DFT results

We ran PBEsol+D3(BJ) on Zn₂Hg₂S₃Te (P4mm) and found that its density of states within about 0.2 eV of the Fermi energy is 0.151 states/eV per atom.
We ran MACE-MPA-0 (machine-learned potential) on Mg3Ga2O6 (R3m) and found that its lowest zone-centre optic mode frequency (negative when imaginary) is 61.70 cm-1.
We ran MACE-MPA-0 (machine-learned potential) on PbCoIrO₆ (P-31m) and found that its G_H is 32.69 GPa, its VRH Young's modulus is 82.83 GPa, its highest zone-center phonon frequency of the computed cell is 558.0 cm-1, its total energy with respect to the P312-ordered phase is 57.82 meV per atom, its Voigt-Reuss-Hill Poisson ratio ν_VRH is 0.267 and its v_L (polycrystal) is 3.520 km/s.
When Cd₆Mg₂Sr (Immm) is calculated with MACE-MPA-0 (machine-learned potential), the lowest zone-centre optic mode frequency (negative when imaginary) is 43.00 cm-1.
When La₄GeAsTe₂ (P2/m) is calculated with r²SCAN+rVV10, the density of states within about 0.2 eV of the Fermi energy is 0.318 states/eV per atom.
When Na₂CsOCl (P4/mbm) is calculated with MACE-MPA-0 (machine-learned potential), the bulk modulus K is 29 GPa.
When Pd₂ZrO₆ (P-31m) is calculated with MS2, the formation enthalpy is -1.59 eV per atom.
We ran EV93 on In₂CaI₄ (C2/m) and found that its CBM effective mass is 0.73 m₀.